First-principles data

formula, space group, system, functional, calculated VBM–CBM gap [eV]
Sn4RuP4, P1, -, PBEsol0, 2.0
Tl2LiMnH6, P-3m1, -, r2SCAN+SOC, 0.0
Mg6RhBi2, P-62m, -, GGA-PBEsol, 0.0
SrIr2In2(100), I4/mmm, 6.7 Å film, r²SCAN, 0.0
La3RhAl3Ge2, P-62m, "(10-10) surface, 18.7 Å film", HSE, 0.0
L12 TiIr3, Pm-3m, "(311) surface, 6.9 Å film", HISS, 0.0
Ca2Rh2SiGeN2, P2_1/m, -, HSE03, 0.0
Hf2PSe2, R-3m, -, optB86b-vdW, 0.0
Y5Ag, P4/mmm, -, HSEsol, 0.0
CdAt2, P-3m1, "two-dimensional structure, 1 layer", r2SCAN+D3(BJ), 2.3
BaCaTe4, P4/nbm, -, r²SCAN, 0.5
BaAlAsPO8, P3m1, -, HISS+SOC, 0.0
La2Cu3Ga6(10-10), P-62m, 19.7 Å film, HISS, 0.0
ZrAu2Ga, Fm-3m, -, HSE, 0.0
RhPt2(001), I4_1/amd, 17.4 Å film, r2SCAN+rVV10, 0.0
Ca2LaAg2Ge2, -, "film, in (11-20) orientation,, about 11 Å thick (on the ordered crystal's own axes), with Au for the outermost Ag", HSEsol, 0.0